Hf3Zr2C2N3 (Cm) (-1.5% biaxial strain in the (100) plane) was studied in PBE, where its mean atomic volume equals 12.0 Å^3/atom. Within PBEsol, Sc6GaN7 (C2/m) is found to have a calculated band gap of 0.19 eV. Within PBEsol, CsLiCrO4 (F-43m) (biaxial ε_∥ = +3%, (111) plane) is found to have an electron effective mass m* of 3.49 mₑ. TaNbGe4 (P2) was studied in PBEsol, where its crystal density equals 9.859 g/cm3, its avg. NN distance r_NN equals 2.655 Å, its a-axis length equals 4.942 Å, its b lattice parameter equals 8.554 Å, its c-axis lattice parameter equals 6.746 Å and its lattice parameter β (conventional cell) equals 90.00 °. Within SevenNet-l3i5 (machine-learned potential), Hf2AlC3 (P-3m1) is found to have a lowest zone-center optical phonon frequency (negative if imaginary) of 91.71 cm-1. Within PBEsol, NaZnHCl2 (Pmmm) (15 GPa) is found to have a hole eff. mass (directional harmonic avg.) of 0.920 mₑ. PbTiI6 (R3) was studied in PBE+D3(BJ) (remark: doubtful), where its electron effective mass m* equals 2.72 mₑ. Ru11Pt (Pmm2) was studied in LDA, where its calculated band gap equals 0.00 eV. Within PBE, TiPtS4 (P2/m) (remark: doubtful: it includes the strain energy of another functional's geometry) is found to have a formation energy per atom of -0.80 eV per atom. Within GW (G0W0@PBE), cubic perovskite SrSnO3 (4 GPa) is found to have a calculated band gap of 3.39 eV. Experimentally, SrSnO3 (perovskite, Pnma) at ambient pressure has an optical gap of 4.06 eV. Within PBEsol, WGe2 (I4/mmm) (remark: without LO-TO splitting) is found to have a highest optical phonon frequency at Γ of 269 cm-1. KFeCr2O8 (C2/m) (biaxial ε_∥ = -1%, (001) plane) was studied in SevenNet-l3i5 (machine-learned potential), where its energy difference ΔE with respect to the unstrained lattice equals 0.748 meV/atom and its mean biaxial stress (tension positive) equals -0.732 GPa. SbFeNi2O6 (R3) (biaxial ε_∥ = +1%, (0001) plane) was studied in PBE, where its out-of-plane strain normal to (0001) equals -1.008 %. Within PBEsol, Na9Ga4 (Cmcm) (at 1 GPa) is found to have a mean atomic volume of 24.4 Å^3/atom. PdNi3Ge4 (P2_1/m) was studied in PBE, where its formation energy per atom equals -0.33 eV per atom. SrSnTi2Se6 (P4/mmm) was studied in PBE, where its mean atomic volume equals 25.1 Å^3/atom. Within vdW-DF, HfTaC2 (P-4m2) (biaxial ε_∥ = -1%, (100) plane) is found to have a mean atomic volume of 15.2 Å^3/atom. Within PBE, Hg6PAs (P-6m2) (using the Ag6PAs cell parameters) is found to have a density of states N(E) averaged over approximately E_F ± 0.2 eV of 0.330 states/eV per atom. TiVO4 (Pmn2_1) (biaxial ε_∥ = +1.5%, (001) plane) was studied in r²SCAN, where its density of states N(E) averaged over approximately E_F ± 0.4 eV equals 0.300 states/eV per atom, its spin polarisation in the vicinity of the Fermi level equals 99.88 % and its max. atomic spin moment m_s equals 1.078 μB. BeLa3PS4 (P-43m) (+3.6% biaxial (111) strain at constant perpendicular cell length) was studied in PET-OMAD-S (machine-learned potential), where its energy difference ΔE with respect to the unstrained lattice equals 30.28 meV/atom and its mean biaxial stress (tension positive) equals 4.912 GPa. Within PBEsol, Sc3Ga2N5 (I4/mmm) is found to have a crystal density of 5.386 g/cm3, an avg. NN distance r_NN of 2.165 Å, an a-axis length of 3.111 Å, a c-axis lattice parameter of 21.93 Å and a ⟨d_NN⟩ (Ga site, 6-fold coordination) of 2.192 Å. Within SevenNet-l3i5 (machine-learned potential), PtAgIn4 (P4/mmm) is found to have a mean atomic volume of 24.4 Å^3/atom. SrCaSi (Pnma) (biaxial ε_∥ = +2%, (001) plane) was studied in r²SCAN, where its calculated minimum direct band gap equals 0.772 eV. Within SCAN, IrCu2 (P-3m1) (biaxial ε_∥ = -3%, (0001) plane) is found to have a calculated band gap of 0.00 eV. Zr2Ge2PI (P4mm) was studied in rev-vdW-DF2 (remark: doubtful), where its density of states N(E) averaged over approximately E_F ± 0.2 eV equals 0.220 states/eV per atom. Pb3HfNb2O9 (Cmmm) was studied in PBEsol, where its mean atomic volume equals 13.4 Å^3/atom. Ta3NbCo8 (R3m) (+3% biaxial (0001) strain at constant perpendicular cell length) was studied in PBE (remark: doubtful), where its energy difference ΔE with respect to the unstrained lattice equals 35.93 meV/atom. wurtzite SiGe (P6_3mc) (4 GPa) was studied in PBE (remark: doubtful: it includes the strain energy of another functional's geometry), where its ΔH relative to the zinc blende (B3) phase equals 12.24 meV/atom. ScCuOTe (Pmm2) was studied in PBE, where its a-axis length equals 3.961 Å, its b lattice parameter equals 4.099 Å, its c-axis lattice parameter equals 4.569 Å, its crystal density equals 5.644 g/cm3 and its avg. NN distance r_NN equals 2.204 Å. Hf3SiO8 (P2/m) (3 GPa) was studied in PBE, where its a-axis length equals 4.659 Å, its b lattice parameter equals 3.122 Å, its c-axis lattice parameter equals 9.388 Å, its crystal density equals 8.412 g/cm3, its avg. NN distance r_NN equals 1.954 Å and its ⟨d_NN⟩ (Si site, 6-fold coordination) equals 1.881 Å. Ti2SeS (Imm2) (+1.5% biaxial strain in the (100) plane, other dimensions held) was studied in PBE, where its average band velocity magnitude at E_F equals 2.120 10⁵ m/s, its energy difference ΔE with respect to the unstrained lattice equals 6.835 meV/atom and its mean biaxial stress (tension positive) equals 4.528 GPa. Within PBE, Pd2B (I4/mcm) (on the lattice of Ni2B) is found to have an avg. NN distance r_NN of 2.134 Å and a ⟨d_NN⟩ (Pd site, 15-fold coordination) of 2.472 Å.